compound	symmetry	theory	shear modulus [GPa]	tensile modulus [GPa]
tetragonal Hf3Si2	P4/mbm, #127	r2SCAN+rVV10	106	259
LaMgRu	Cmce	DFT (r2SCAN)	24	62